r²SCAN predicts that Ru diffusion via vacancies in AuAl₂ (Fm3̄m) (Al-site substitutional–vacancy pair, vacancy also on the Al site) has a Bader charge of Ru (at the transition state) of -0.23 e, a magnetic moment of Ru (at the transition state) of 0.56 μB, a relaxation volume (at the transition state) of -0.8 Å³, a shortest Ru-Au distance (at the transition state) of 2.64 Å and a shortest Ru-Al distance (at the transition state) of 2.83 Å.